Calculated properties

When TlY3O6 (Ia-3) is calculated with a search for surface states (r²SCAN), the theoretical combined extension of occupied and unoccupied surface states into the gap is 0.17 eV, the theoretical energy by which filled surface states extend into the bandgap is 0.17 eV and the theoretical extent of unoccupied surface states into the band gap is 0.00 eV.